First-principles data

the reaction Rh(hfac)(CO)* → Rh(hfac)* + CO* on Rh(100), hfac: hexafluoroacetylacetonate | rev-vdW-DF2 | Rh-C distance in the transition state (breaking bond): 2.78 Å | magnitude of the transition state's imaginary frequency (rigid slab): 103 cm-1 | net Bader charge on the adsorbate in the transition state: -1.07 e | zero-point correction to the forward barrier: -0.02 eV